Computed values

At the DFT (r2SCAN) level, La2IrAgGe4 in Amm2 shows a mean Bader basin volume (La) of 22.7 Å³, a mean Bader basin volume (Ir) of 23.0 Å³, a mean Bader basin volume (Ag) of 20.4 Å³ and a mean Bader basin volume (Ge) of 21.0 Å³. At the r2SCAN+U level, Rb2CuCoF6 in Cmmm shows a mean Bader basin volume (Rb) of 21.7 Å³, a mean Bader basin volume (Cu) of 9.1 Å³, a mean Bader basin volume (Co) of 9.0 Å³ and a mean Bader basin volume (F) of 13.1 Å³. According to DFT (r2SCAN), SnTcF6 in R-3 has a mean Bader basin volume (Sn) of 20.0 Å³, a mean Bader basin volume (Tc) of 10.6 Å³ and a mean Bader basin volume (F) of 16.2 Å³. According to DFT (r2SCAN), CaSn5 in P6/mmm has a mean Bader basin volume (Ca) of 15.4 Å³ and a mean Bader basin volume (Sn) of 29.6 Å³.